compound & space group & functional & result \\
\hline
Ag1 La2 Ru1 & P21/m & BEEF-vdW & ΔE_f -0.32 eV atom⁻¹ \\
Ag3As & Pmmn & hybrid DFT (HSE06) & minimum optical phonon frequency ω_min at the Γ point (imaginary modes negative) 43.07 cm-1 \\
ScPt6In & P4/mmm & PET-OMat-S (machine-learned potential) & ΔE_f -0.72 eV atom⁻¹ \\
ordered Ba1.5Sr0.5SnS4 & C2 & PET-OMat-S (machine-learned potential) & atomic volume 30.6 Å³/atom \\